Computed values

According to the study of a defect (r2SCAN+rVV10, against HSE06's band edges), the N_i defect in Sr2Bi2Se5 (P-3m1) has a defect formation energy at mid-gap under the most favorable growth conditions of 3.60 eV and an interstitial E_f at EF = Eg/2 (elemental chemical potential) of 2.57 eV.